{"formula": "defective WZ Zn₀.₆₇Mg₀.₃₃O with an uncompensated vacancy fraction of 2.08% on the O sublattice", "case": "stress-free, one quasi-random Zn32Mg16O47 cell", "xc": "DFT (LDA)", "remark": "not checked against measurements", "longitudinal sound speed along c at open circuit [km/s]": 6.74}
{"formula": "gas-phase negative ion formation via e⁻ + CoCl₂(OH) → CoCl(OH)⁻ + Cl", "xc": "B2GP-PLYP-D3(BJ)//ωB97X-D3(BJ)", "remark": "not checked against measurements; spin-contaminated", "thermochemical threshold energy at 0 K [eV]": 0.08}
{"formula": "Ge–H oxidation reaction of GeH₂(GeH₃)-H (a model cluster for germanium) with the HO₂⁻ ion in aqueous solution", "case": "3 further explicit waters, etchant at 1 mol/L, one-step oxidation", "xc": "B3LYP-D4/C-PCM", "remark": "this method missed its lab check; B3LYP-D4 and ωB97M-V disagree, so the saddle may be misplaced; ωB97M-V's barriers for Ge and SiGe are far above those from measured etch rates", "Gibbs energy rise at 25 °C (between the two points that set ωB97M-V's barrier) [kJ/mol]": 109.3}
{"formula": "CH₃NH on Co/Si-terminated CoSi(100)", "xc": "r²SCAN+rVV10//rev-vdW-DF2", "remark": "the same calculation in rev-vdW-DF2 missed its lab check; the slab's lower magnetic state isn't used", "formation energy (against CH4(g), NH3(g) and H2(g)) [eV]": -0.11}